DFT-PBEsol run on (010) Co₃Ga₂Mn surface (Cmmm), 17.8 Å film finished: net magnetization = 0.75 μ_B/atom
DFT (r2SCAN) run on Fe4Ni, (10-11) film, about 8 Å thick ({733} on the underlying cubic axes), with Cu for the outermost Fe finished: net magnetization = 2.11 μ_B/atom
DFT (r2SCAN) run on MoSe₂Te₂V (Pm), two-dimensional (2D) nanosheet, 2 layers finished: net magnetization = 0.14 μ_B/atom
DFT-PBEsol run on (100) Ce₂HLiO₃ surface (Immm), 3.4 Å film finished: net magnetization = 0.29 μ_B/atom
DFT-PBEsol run on (101) FeMn₄Ti₅ surface (P4/mmm), 5.8 Å film (remark: doubtful) finished: net magnetization = 0.57 μ_B/atom
DFT-PBEsol run on MgMnPtRh, film, in (110) orientation,, about 9 Å thick finished: net magnetization = 1.07 μ_B/atom
DFT (r2SCAN) run on Bi₃Mn₂, film, in (0001) orientation,, about 9 Å thick, with Re for the outermost Mn (remark: doubtful: the result may owe much to the strain of another method's geometry) finished: net magnetization = 0.62 μ_B/atom
DFT-PBEsol run on IrNiCuAl, (110) film, about 8 Å thick, with Co for the outermost Al finished: net magnetization = 0.44 μ_B/atom
DFT-PBEsol run on (100) Ag₂NiO₂Se₂Sr₂ surface (I4/mmm), 4.0 Å film finished: net magnetization = 0.17 μ_B/atom
HISS run on (112̄0) CoF₆Rh surface (R3̄), 7.4 Å film finished: net magnetization = 0.50 μ_B/atom
HSEsol run on titanous chloride, two-dimensional (2D) nanosheet finished: net magnetization = 0.25 μ_B/atom
hybrid DFT (HSE06) run on (112̄0) Al₃Co₂Ni surface (P3m1), 8.1 Å film finished: net magnetization = 0.58 μ_B/atom
hybrid DFT (HSE06) run on (110) BiFeO₄ surface (I4₁md), 7.3 Å film finished: net magnetization = 0.50 μ_B/atom
DFT-PBEsol run on (100) Fe₄Ge₂Y surface (P4₂/mnm), 3.6 Å film finished: net magnetization = 0.95 μ_B/atom
HISS run on double perovskite CoLa₂O₆Pt finished: net magnetization = 0.30 μ_B/atom
hybrid DFT (HSE06) run on BaOsFeO6 (P312) (remark: doubtful: the run may have ended in a false, metastable or unconverged electronic or spin state) finished: net magnetization = 0.00 μ_B/atom
TASK run on CrTe₄Ti₂ (C2/m) finished: net magnetization = 0.86 μ_B/atom
HSE06+D3(BJ) run on Pt₃S₃Se₇V₂ (Cm) finished: net magnetization = 0.13 μ_B/atom
DFT-PBEsol run on HfMn₂S₈Zr₂ (C2/m) finished: net magnetization = 0.74 μ_B/atom
DFT-PBEsol run on (110) CoCrV₄ surface (P4/mmm), 6.1 Å film finished: net magnetization = 0.20 μ_B/atom
DFT-PBEsol run on (110) CrMn₄Nb₅ surface (P4/mmm), 6.4 Å film finished: net magnetization = 0.49 μ_B/atom
DFT-PBEsol run on Ba2YOsO6 (Fm-3m) (remark: not the ground state) finished: net magnetization = 0.26 μ_B/atom
DFT (r2SCAN) run on (100) CoIr₈ surface (I4/mmm), 12.1 Å film finished: net magnetization = 0.30 μ_B/atom
hybrid DFT (HSE06) run on Co₃MoNi₄ (I4/mmm) finished: net magnetization = 1.03 μ_B/atom
HSE12s run on Rb2CrCl4 (I4/mmm) finished: net magnetization = 0.57 μ_B/atom
DFT-PBEsol run on (100) double perovskite CuIrO₆Sr₂ surface, 10.6 Å film (remark: not the ground state) finished: net magnetization = 0.19 μ_B/atom
DFT-PBEsol run on (010) Mo₃Si₄Tb₂ surface (P2₁/c), 3.4 Å film finished: net magnetization = 1.33 μ_B/atom
hybrid DFT (HSE06) run on Co₃FeNi₈ (P3̄1m) (remark: doubtful: the cell isn't fully relaxed) finished: net magnetization = 1.32 μ_B/atom
DFT-PBEsol run on (112̄0) AlCCrZr surface (P6̄m2), 4.6 Å film finished: net magnetization = 0.00 μ_B/atom
rVV10 run on Mn₂SSe₂ (R3̄m), two-dimensional (2D) nanosheet, 2 layers finished: net magnetization = 1.52 μ_B/atom
DFT-PBEsol run on (101̄0) Fe₆Ge₂Si surface (P6̄2m), 11.2 Å film finished: net magnetization = 1.39 μ_B/atom
DFT (r2SCAN) run on Al₂FeV (Fmmm) finished: net magnetization = 0.97 μ_B/atom